- otherwise H-terminated 4H-SiC(11-20), reaction SiH4(g) → SiH3* + H* (dissociative adsorption; SiH3 goes to the C atom and H to the Si atom) at two bonded surface atoms (bare Si and bare C), periodic surface cell, 1.07 nm²: transition-state theory on r2SCAN+rVV10 (remark: this method missed its lab check on barriers) log10 of the rate of crossing the barrier in s⁻¹ (from the gas at 1 Torr, per free site, 1100 °C) 3.0, log10 of the rate of crossing the barrier in s⁻¹ (from the gas at 1 Torr, per free site, 1350 °C) 3.0, log10 of the rate of crossing the barrier in s⁻¹ (from the gas at 1 Torr, per free site, 1600 °C) 3.0
- bare Ge(100) in the p(2×2) buckled-dimer reconstruction, Ge2H6 adsorbed, cell footprint 1.28 nm², gas pressure set to 10 Pa: transition-state theory on rev-vdW-DF2//r2SCAN+rVV10 (remark: this method missed its lab check on desorption) log10 of the equilibrium fractional coverage by the intact molecule, ignoring reactions (250 °C) -7.7
- underdense amorphous InGaZnO4 of density 5.53 g/cm³, Ga atom (bonded to 4 O; 3.12 Å from the defect) at interstitial H (charge +1; as a hydroxyl; nearest metals Ga at 2.4 Å, Ga at 2.6 Å, Zn at 2.6 Å, Zn at 2.9 Å and Ga at 3.0 Å): LAK on r2SCAN geometries (remark: such values missed their lab check; a learned potential made the glass) quadrupole coupling C_Q of ⁷¹Ga 14.6 MHz
- Si-N bond-breaking reaction in wet etching of silicon nitride by aqueous F⁻ (cluster model Si(OH)3-NH2), 1 M etchant, 3 more waters treated explicitly, associative channel: ωB97M-V/C-PCM//B3LYP-D4 (remark: this method missed its lab check; ωB97M-V's Si-N barriers are far below those from measured etch rates) Gibbs energy barrier at 25 °C (largest rise from the reactants or any minimum reached first) 40.8 kJ/mol, log10 of the Eyring rate per bond in s⁻¹ (25 °C, 1 mol/L of etchant) 5.6
- Al3Sc (Pm-3m), Cl_i: PBEsol + defect scattering theory (remark: not checked against measurements; a host atom left its site as it relaxed) residual resistivity in the dilute limit 23.6 μΩ cm per at.%
- methylated amorphous SiO2 (a model of SiOCH), with 2.8 Si-CH3 and 1.4 OH per nm², carrying the product of O-H* + Ru(EtCp)2 → O-Ru(EtCp)* + EtCpH, reaction Ru(EtCp)* + H2 → RuH* + EtCpH, 1.45 nm² cell: HSE06-D3(BJ)//r2SCAN+rVV10 (remark: not checked against measurements; a lower path may exist; a spin crossing wasn't calculated; one patch of a glass that a learned potential made; the precursor's own reaction is doubtful; the slab may have a lower form) activation barrier (from the adsorbed state) 1.90 eV, transition-state energy (relative to the separated reactants) 1.37 eV
- gaseous ClO2F, name: fluorodioxochlorine: ωB97X-D3(BJ) harmonic wavenumber (mode 1 of 6 in ascending order) 384 cm-1, harmonic wavenumber (mode 2 of 6 in ascending order) 436 cm-1, harmonic wavenumber (mode 3 of 6 in ascending order) 586 cm-1, harmonic wavenumber (mode 4 of 6 in ascending order) 673 cm-1, harmonic wavenumber (mode 5 of 6 in ascending order) 1190 cm-1, harmonic wavenumber (mode 6 of 6 in ascending order) 1343 cm-1
- Al-doped anatase TiO2 with 2 Al substituting for Ti and 1 oxygen vacancy per 8 formula units, lowest arrangement found, (001) film at 0% biaxial strain, space group P-1, the ideal anatase cell's axes a ≤ b, single domain at 0 K and fixed strain: LDA (remark: the same calculation in r2SCAN+rVV10 missed its lab check; the anatase cell is partly reconstructed; its symmetry isn't settled) lowest principal static permittivity 14.9, middle principal static permittivity 19.2, highest principal static permittivity 21.9
- chlorine incorporated in place of oxygen in an amorphous oxide of In, Ga and Zn in the atomic ratio 1:3:2: r²SCAN (remark: a learned potential made the glass; not checked against measurements) standard deviation over sites of the reaction energy of filling the O vacancy (from ½Cl2, charge 0 when empty and +1 when filled, Fermi level at the conduction band minimum) 0.51 eV, standard deviation over sites of the reaction energy of filling the O vacancy (from ½Cl2, charge +2 when empty and +1 when filled, Fermi level at the conduction band minimum) 0.53 eV
- Al2O3 (amorphous) on Ga2O3(-201) (β phase), O atom (bonded to 2 Al at 1.94 to 2.06 Å and 2 Ga at 1.94 to 2.02 Å; 0.7 Å into the amorphous Al2O3 from the interface) in a stack: r2SCAN ΔSCF on HSE06 geometries (remark: atoms' shifts narrowly missed their lab check; one small model of the interface; the glass has partly ordered; includes this model's interface dipole) core-level O 1s binding-energy shift (relative to the mean line inside the β-Ga2O3) 0.06 eV
- Si, (N_Si–Va_Si) defect complex, charge 0, Cs symmetry, local vibrational mode: the highest of 2: r²SCAN isotope shift of the harmonic wavenumber (¹⁵N in place of ¹⁴N at the defect's N) -17.8 cm-1
- NbBr4 (C2/m): r2SCAN+rVV10//rev-vdW-DF2 (remark: not checked against measurements) formation energy (from solid Nb and Br₂ gas) -1.31 eV per atom